DFT-r2SCAN gives YScNi2 in P4/mmm, #123 a shear modulus of 42.0 GPa, an E of 111 GPa, a Poisson's ratio of 0.32, a mass per unit volume of 6.03 g/cm³, a K of 101 GPa and an AU of 0.09.